We ran LDA on a (010) slab of orthorhombic MgCdZnTe₃ (Imm2, No. 44) (11.2 Å slab) (remark: doubtful: it includes the strain energy of another functional's geometry) and found that its surface formation energy is 0.4 J m⁻².
We ran WC on a (101̄0) slab of hexagonal ScPdGa (P6̄2m, No. 189) (18.9 Å slab) (remark: doubtful: it includes the strain energy of another functional's geometry) and found that its surface formation energy is 1.8 J m⁻².
We ran HSE06 on the (100) surface of SrSn2Te3 (Immm) (9.1 Å film) and found that its surface formation energy is 0.2 J m⁻².
We ran r2SCAN+D3(BJ)-ATM+SOC on a (112̄0) slab of hexagonal LiBa₂AgP₂ (P6̄m2, No. 187) (6.7 Å slab) (remark: doubtful: it includes the strain energy of another functional's geometry) and found that its surface formation energy is 0.9 J m⁻².
When a (100) slab of tetragonal CsNaHgTe₂ (I4̄m2, No. 119) (9.5 Å slab) is calculated with r²SCAN, the surface formation energy is 0.2 J m⁻².
When the (100) surface of Na2CdTiO4 (I-4) (12.7 Å film) is calculated with MS-PBEl (remark: doubtful: it includes the strain energy of another functional's geometry), the surface formation energy is 0.8 J m⁻².
We ran HSE06 on a (110) slab of monoclinic Ti₇Nb₃ (C2/m, No. 12) (13.0 Å slab) (remark: doubtful: it includes the strain energy of another functional's geometry) and found that its surface formation energy is 2.1 J m⁻².
When the (110) surface of V3W (Fm-3m) (8.5 Å film) is calculated with HISS (remark: doubtful: it includes the strain energy of another functional's geometry), the surface formation energy is 3.0 J m⁻².
When the (010) surface of ZrVS4 (Pc) (12.0 Å film) is calculated with r²SCAN, the surface formation energy is 0.8 J m⁻².
When the (11-20) surface of Ca2NBr (R-3m) (3.7 Å film) is calculated with MACE-MPA-0 (machine-learned potential), the surface formation energy is 0.6 J m⁻².
When a (010) slab of monoclinic ordered GaP₀.₆As₀.₄ (Cm, No. 8) (3.9 Å slab) is calculated with r2SCAN+D3(BJ)-ATM (remark: doubtful: it includes the strain energy of another functional's geometry), the surface formation energy is 0.7 J m⁻².
We ran PET-OMat-S+D3(BJ) (machine-learned potential) on the (11-20) surface of Rb2LiIrH6 (P-3m1) (5.9 Å film) and found that its surface formation energy is 0.4 J m⁻².
We ran r²SCAN on a (101̄0) slab of rhombohedral Sc₄PdNi₂Zn (R3̄m, No. 166) (6.5 Å slab) and found that its surface formation energy is 1.5 J m⁻².
We ran r2SCAN+rVV10 on a (101) slab of tetragonal SrNi₄Ga₂ (I4/mcm, No. 140) (13.1 Å slab) and found that its surface formation energy is 1.5 J m⁻².
When the (100) surface of Zn5Se2Te3 (Imm2) (4.2 Å film) is calculated with LDA (remark: doubtful: it includes the strain energy of another functional's geometry), the surface formation energy is 0.4 J m⁻².
When a (010) slab of orthorhombic HfCrSi (Pnma, No. 62) (5.1 Å slab) is calculated with PBEsol (remark: doubtful), the surface formation energy is 2.8 J m⁻².
We ran MACE-MPA-0 (machine-learned potential) on a (100) slab of tetragonal Ta₈Pd (I4/mmm, No. 139) (19.3 Å slab) and found that its surface formation energy is 2.8 J m⁻².
We ran r2SCAN+rVV10 on a (001) slab of tetragonal WRu₂ (I4₁/amd, No. 141) (5.9 Å slab) (remark: doubtful: it includes the strain energy of another functional's geometry) and found that its surface formation energy is 3.9 J m⁻².
When a (001) slab of tetragonal NbAu₄ (I4/mmm, No. 139) (10.2 Å slab) is calculated with OFR2 (remark: doubtful: it includes the strain energy of another functional's geometry), the surface formation energy is 1.0 J m⁻².
When a (100) slab of tetragonal Au₅Ag₄ (I4/mmm, No. 139) (13.0 Å slab) is calculated with EAM (force field), the surface formation energy is 1.2 J m⁻².
When the (001) surface of Mg3RhGa2 (Immm) (7.7 Å film) is calculated with BEEF-vdW (remark: doubtful: it includes the strain energy of another functional's geometry), the surface formation energy is 0.7 J m⁻².
When the (100) surface of InGa4AsSb4 (Imm2) (4.3 Å film) is calculated with PET-MAD-S 1.6 (machine-learned potential), the surface formation energy is 0.5 J m⁻².
We ran r2SCAN+SOC on a (100) slab of orthorhombic Sr₂HfS₄ (Pbam, No. 55) (7.3 Å slab) (remark: doubtful: it includes the strain energy of another functional's geometry) and found that its surface formation energy is 0.9 J m⁻².
When the (110) surface of Fe8Ir (I4/mmm) (12.1 Å film) is calculated with vdW-DF-C09 (remark: doubtful: it includes the strain energy of another functional's geometry), the surface formation energy is 3.3 J m⁻².
We ran HSE06 on a (112̄0) slab of rhombohedral SrCaPtAl (R3m, No. 160) (8.6 Å slab) (remark: doubtful: it includes the strain energy of another functional's geometry) and found that its surface formation energy is 0.7 J m⁻².
We ran HSE12 on a (112̄0) slab of hexagonal VNbCSn (P6̄m2, No. 187) (6.3 Å slab) (remark: doubtful: it includes the strain energy of another functional's geometry) and found that its surface formation energy is 2.1 J m⁻².
When a (110) slab of tetragonal Ti₂Rh (I4/mmm, No. 139) (6.4 Å slab) is calculated with HISS (remark: doubtful: it includes the strain energy of another functional's geometry), the surface formation energy is 2.5 J m⁻².
We ran PBEsol on a (010) slab of monoclinic Ca₃Ga₂Ge₄ (C2/m, No. 12) (8.2 Å slab) and found that its surface formation energy is 0.9 J m⁻².
When a (001) slab of wolframite-type iron vanadate (9.5 Å slab) is calculated with PBEsol (remark: not the ground state), the surface formation energy is 0.9 J m⁻².
When a (010) slab of monoclinic LaBiO₂Se (P2₁/m, No. 11) (8.1 Å slab) is calculated with PBEsol, the surface formation energy is 0.6 J m⁻².
We ran r²SCAN on a (101) slab of tetragonal YTOS (I4/mmm, No. 139) (7.4 Å slab) and found that its surface formation energy is 1.0 J m⁻².
We ran HSE06 on the (110) surface of NiPS (Pca21) (7.7 Å film) (remark: doubtful: it includes the strain energy of another functional's geometry) and found that its surface formation energy is 0.7 J m⁻².